| compound | system | method | remark | E_th (thermochemical, 0 K) [eV] |
|---|---|---|---|---|
| Cl-loss channel forming TiCl2(NSi2H6)⁻ in DEA to gaseous TiCl3(NSi2H6) | - | CCSD(T)//ωB97X-D3(BJ) | not checked against measurements; some of this molecule's thresholds have a large triples correction | 2.48 |
| the gas-phase ion-pair formation e⁻ + YEt2(NH2) → YEt(NH2)⁺ (rearranged) + C2H5⁻ + e⁻ | - | CCSD(T)//ωB97X-D3(BJ) | not checked against measurements | 8.29 |
| gas-phase dissociative ionization e⁻ + Hf(vinyl)(NMe2)3 → Hf(NMe2)3⁺ + C2H3 + 2 e⁻ | - | B2GP-PLYP-D3(BJ)//ωB97X-D3(BJ) | not checked against measurements | 9.12 |
| gas-phase dissociative electron attachment e⁻ + GaMe(NEt2) → Ga(NEt2) + CH3⁻ | - | CCSD(T)//ωB97X-D3(BJ) | not checked against measurements | 1.03 |
| gas-phase dissociative ionization e⁻ + WO(NMe2) → WO + NMe2⁺ (rearranged) + 2 e⁻ | - | CCSD(T)//ωB97X-D3(BJ) | not checked against measurements; a ground state's spin is unsure | 9.18 |
| the gas-phase dissociative ionization e⁻ + Cu(dmae)2 → Cu(dmae)⁺ + dmae + 2 e⁻ | dmae: 2-dimethylaminoethoxo | ωB97M-V//ωB97X-D3(BJ) | not checked against measurements | 10.75 |
| the gas-phase dissociative ionization e⁻ + AsMe2(NEtMe) → AsMe(NEtMe) + CH3⁺ + 2 e⁻ | - | PBE0-D3(BJ)//ωB97X-D3(BJ) | not checked against measurements | 12.52 |
| gas-phase dissociative ionization e⁻ + Sn(tBu)(NMe2)2 → Sn(tBu)(NMe2) + NMe2⁺ (rearranged) + 2 e⁻ | - | B2GP-PLYP-D3(BJ)//ωB97X-D3(BJ) | not checked against measurements | 6.90 |
| reaction FeF2(CO)2(g) + e⁻ → FeF(CO)2⁺(g) + F⁻(g) + e⁻ | - | CCSD(T)//ωB97X-D3(BJ) | not checked against measurements | 8.91 |
| the gas-phase dissociative electron attachment e⁻ + NbF5(OMe2) → NbF4(OMe2)⁻ (as loosely held pieces) + F | - | PBE0-D3(BJ)//ωB97X-D3(BJ) | not checked against measurements | 4.47 |
| gas-phase dissociative electron attachment e⁻ + PtCp(OH) → Pt(OH) + Cp⁻ | - | CCSD(T)//ωB97X-D3(BJ) | not checked against measurements | 1.79 |
| gas-phase dissociative ionization e⁻ + MgCpCl → MgCp + Cl⁺ + 2 e⁻ | - | ωB97M-V//ωB97X-D3(BJ) | not checked against measurements | 17.97 |
| gas-phase ion-pair formation e⁻ + AsMe2(NHtBu) → AsMe2⁻ + NHtBu⁺ (rearranged) + e⁻ | - | CCSD(T)//ωB97X-D3(BJ) | not checked against measurements | 7.10 |
| gas-phase dissociative electron attachment e⁻ + Te(tBu)Cl → Te(tBu) + Cl⁻ | - | ωB97M-V//ωB97X-D3(BJ) | not checked against measurements | -0.86 |
| gas-phase dissociative ionization e⁻ + Ti(NMe2) → Ti + NMe2⁺ (rearranged) + 2 e⁻ | - | CCSD(T)//ωB97X-D3(BJ) | not checked against measurements; a ground state's spin is unsure | 8.55 |
| gas-phase dissociative electron attachment e⁻ + SeMe(NiPr2) → Se(NiPr2)⁻ + CH3 | - | B2GP-PLYP-D3(BJ)//ωB97X-D3(BJ) | not checked against measurements | 0.79 |